Computed values

r²SCAN+rVV10 predicts that triclinic Cs2 P2 Se6 Zn1 (space group P-1, no. 2) has a rigidity modulus of 7.5 GPa, a tensile modulus of 19.9 GPa, a Poisson coefficient of 0.32, a density of 4.35 g/cm³, an incompressibility K of 17.2 GPa and a universal anisotropy index (5G_V/G_R + K_V/K_R − 6) of 3.3.
r2SCAN predicts that orthorhombic C1 Si1 Ta3 (space group Cmcm, no. 63) has a rigidity modulus of 134 GPa, a tensile modulus of 341 GPa, a Poisson coefficient of 0.28, a density of 13.7 g/cm³, an incompressibility K of 254 GPa and a universal anisotropy index (5G_V/G_R + K_V/K_R − 6) of 0.39.
r2SCAN gives Hf4C2BiS (space group P-6m2) a rigidity modulus of 85.7 GPa, a tensile modulus of 217 GPa, a Poisson coefficient of 0.26, a density of 12.3 g/cm³, an incompressibility K of 153 GPa and a universal anisotropy index (5G_V/G_R + K_V/K_R − 6) of 0.09.
r2SCAN predicts that Sc8CoAl2 (space group Immm) has a rigidity modulus of 43.7 GPa, a tensile modulus of 108 GPa, a Poisson coefficient of 0.23, a density of 3.38 g/cm³, an incompressibility K of 67.7 GPa and a universal anisotropy index (5G_V/G_R + K_V/K_R − 6) of 0.23.
r2SCAN gives tetragonal Al2 Pd1 Rh1 (space group P4/mmm, no. 123) a rigidity modulus of 72.0 GPa, a tensile modulus of 192 GPa, a Poisson coefficient of 0.33, a density of 7.96 g/cm³, an incompressibility K of 189 GPa and a universal anisotropy index (5G_V/G_R + K_V/K_R − 6) of 1.9.
r²SCAN+rVV10 predicts that tetragonal Ba4 Bi1 Br1 Te2 (space group I4/mmm, no. 139) has a rigidity modulus of 16.8 GPa, a tensile modulus of 42.3 GPa, a Poisson coefficient of 0.26, a density of 5.31 g/cm³, an incompressibility K of 28.9 GPa and a universal anisotropy index (5G_V/G_R + K_V/K_R − 6) of 1.7.
r²SCAN+rVV10 gives rhombohedral Sc1 Se3 Si1 (space group R-3, no. 148) a rigidity modulus of 20.4 GPa, a tensile modulus of 50.5 GPa, a Poisson coefficient of 0.24, a density of 4.24 g/cm³, an incompressibility K of 26.6 GPa and a universal anisotropy index (5G_V/G_R + K_V/K_R − 6) of 3.7.
r2SCAN predicts that trigonal F6 Li1 Ti1 Tl1 (space group P312, no. 149) has a rigidity modulus of 12.6 GPa, a tensile modulus of 33.3 GPa, a Poisson coefficient of 0.32, a density of 4.37 g/cm³, an incompressibility K of 31.2 GPa and a universal anisotropy index (5G_V/G_R + K_V/K_R − 6) of 1.0.